Computed values

r2SCAN run on tetragonal β-bismuth(III) oxide finished: shear modulus μ = 30 GPa, E-modulus = 71 GPa; vs expt.: Bi2O3 (β (tetragonal)): Young's modulus 90 GPa (490 nm film on fused quartz, (021) oriented, nanoindentation)
r2SCAN run on Ge7 O16 Ti1 (space group No. 10) finished: shear modulus μ = 145 GPa, E-modulus = 364 GPa
r2SCAN+rVV10 run on Ge1 Se8 Sn3 (space group No. 164) finished: shear modulus μ = 20 GPa, E-modulus = 50 GPa
r2SCAN run on Au3 Ba1 Sr1 (space group No. 63) finished: shear modulus μ = 18 GPa, E-modulus = 49 GPa
r2SCAN run on Li2 Mg1 N7 Y2 Zr3 (space group No. 160) finished: shear modulus μ = 130 GPa, E-modulus = 313 GPa
r2SCAN run on Cd1 Ge1 Rb2 (space group No. 63) finished: shear modulus μ = 8 GPa, E-modulus = 20 GPa
r2SCAN run on SeS (space group P3121) finished: shear modulus μ = 6.7 GPa, E-modulus = 16.9 GPa
r2SCAN run on LuCu2InTe4 (space group I-4) finished: shear modulus μ = 14 GPa, E-modulus = 38 GPa
r2SCAN run on RuSi7 (space group R-3) finished: shear modulus μ = 95 GPa, E-modulus = 231 GPa
r2SCAN+rVV10 run on monoclinic tantalum ditelluride (space group No. 12) finished: shear modulus μ = 26 GPa, E-modulus = 65 GPa
r2SCAN+rVV10 run on S1 Te8 (space group No. 5) finished: shear modulus μ = 13 GPa, E-modulus = 33 GPa
r2SCAN+rVV10 run on Cs4 In4 O7 (space group No. 5) finished: shear modulus μ = 19 GPa, E-modulus = 51 GPa
r2SCAN run on Y2AlTeSeBr3Cl2 (space group C2) finished: shear modulus μ = 5 GPa, E-modulus = 13 GPa
r2SCAN+rVV10 run on Bi2 Mg5 Sb8 (space group No. 98) finished: shear modulus μ = 14 GPa, E-modulus = 36 GPa
r2SCAN run on ThMgAsN (space group P4/nmm) finished: shear modulus μ = 42 GPa, E-modulus = 106 GPa
r2SCAN run on Se1 Ta2 (space group No. 129) finished: shear modulus μ = 36 GPa, E-modulus = 91 GPa